Computed values

formula; case; functional; remark; ⁶⁷Zn NQCC (C_Q) [MHz]
amorphous InGaZnO4 of low density (5.24 g/cm³); "Zn atom (bonded to 4 O; 3.09 Å from the defect) at an O vacancy holding one H (charge -1; as H on metal; the missing O was bonded to 2 Ga and 1 Zn; nearest metals Ga at 1.8 Å, Ga at 1.9 Å, Zn at 2.4 Å, Zn at 3.1 Å and Zn at 3.3 Å)"; LAK on r2SCAN geometries; "such values missed their lab check; a learned potential made the glass; metals trap two of the electrons, and in HSE06 such forms are almost never as stable as charge +1"; 28.5